Calculated properties

formula, system, method, effective coordination number of Nb, mean bond length of Nb [Å], effective coordination number of Zr, mean bond length of Zr [Å], effective coordination number of Ba, mean bond length of Ba [Å]
polar orthorhombic (Pca21) ZrO2 with Ba on 6.25% of the cation sites and Nb on 12.5% of the cation sites, "stress-free, Zr26Nb4Ba2O64 SQS supercell, one configuration", r2SCAN+rVV10, 6.3, 2.040, 6.6, 2.145, 6.8, 2.517